Q: What does HSE06 hybrid DFT give for Cd substituting for Ti in TiSi2 (P3212) (1 in 9)?
A: The ΔE_sub is 3.8 eV.

Task: estimate the DFT (PBEsol) result for a neutral gallium-on-phosphorus antisite (Ga_P) (site 1 of 6) in Ga₅InP₆ (Pm) (pure-element reservoirs, 24-atom supercell).
Answer: formation enthalpy 2.2 eV

Q: What does PET-OMAD-S (machine-learned potential) give for Mo₃W₆Nb₂ (C2/m)?
A: The lowest zone-center optical phonon frequency (negative if imaginary) is 57.11 cm-1.

Task: estimate the r²SCAN+D3(BJ) result for a (010)-oriented Ba₂GeO₂S₂ surface (P2₁/m) (15.3 Å thick layer).
Answer: computed band gap 3.5 eV

Q: What does r2SCAN meta-GGA give for a neutral tin-site vacancy (V_Sn) in Bi₂SnBa₂ (P4/mbm) (30-site supercell)?
A: The density of electronic states g(E) within roughly 0.4 eV on either side of the Fermi level is 0.402 states/eV per atom.

Task: estimate the r2SCAN meta-GGA result for CoPtAl2 (P4/mmm).
Answer: bulk elastic modulus 203 GPa

Task: estimate the N12 result for GaV₄Ge (P4/mmm).
Answer: density of electronic states g(E) within roughly 0.4 eV on either side of the Fermi level 0.799 states/eV per atom

Q: What does r²SCAN+SOC give for a (010)-oriented Cu₄Ag₅ surface (Fmm2) (11.8 Å thick layer)?
A: The density of electronic states g(E) within roughly 0.2 eV on either side of the Fermi level is 0.312 states/eV per atom.